crystal  system  method  remark  result
Hf-substituted GaAs (F-43m, 3.12% Hf occupancy on the Ga site, 6.9×10²⁰ cm⁻³)  periodic array of neutral dopants, at the undoped r2SCAN lattice  r2SCAN meta-GGA  not checked against measurements; dopant states pin the Fermi level, so the carrier count is an estimate  SOC-induced change in EF − E_CBM (undoped host, rigid-band approximation, same electron concentration) 0.004 eV
clean Au(100) surface after uptake of 8.9 Cl atoms/nm²  removal of one surface atom as AuCl(g), 1.34 nm² cell  r2SCAN+rVV10  not checked against measurements; a rebuilt layer, which a real surface needn't reach; an upper bound  lowest removal energy found among the sites, with any ligands supplied by the surface 2.85 eV